compound	system	method	remark	C_Q (e²qQ/h) of ¹⁷O [MHz]
amorphous InGaZnO4	O atom (bonded to 3 In and 1 Zn at 2.02 to 2.27 Å), defect-free, quenched sample 2	LAK on r2SCAN geometries	such values missed their lab check; a learned potential made the glass	0.66